DFT results

PET-OMat-S (machine-learned potential) predicts that tetragonal ordered ZnInSe₁.₅S₀.₅ in P4/mmm has a ΔE_f of -0.41 eV atom⁻¹.